Calculations on HgNpS2 (space group No. 164) with r2SCAN+rVV10 yield a volume per atom of 28 Å³/atom. Calculations on Hf8Pd3In (space group No. 123) with r2SCAN meta-GGA yield an occupation n_5p per In atom of 2.4 and a centroid of the occupied In 5p PDOS (EF = 0) of -3.10 eV. With r2SCAN meta-GGA, we obtain for ordered SrAg2In0.5Al1.5 (space group No. 115) an unscreened free-electron (Drude) plasma energy of 5.29 eV, a lowest unscreened intraband plasma energy over electric-field directions of 4.03 eV, a lowest plasmon energy of 9.71 eV, a plasmonic FOM (−Re ε/Im ε) at 633 nm of 1.1, a solar absorptance at zero transmittance of 27 % and a light transmittance τv of a 10 nm layer of 36 %. With r2SCAN+U, we obtain for SrLaCuSbO6 (space group Pc) an E_form of -2.4 eV atom⁻¹.